DFT results

With DFT-HSE06, we obtain for Ir substituting for Co (site 2 of 3) in Sr2RuCo3Ge4 (C222) (1 in 9) a density of states N(E) averaged over approximately E_F ± 0.4 eV of 0.251 states/eV per atom.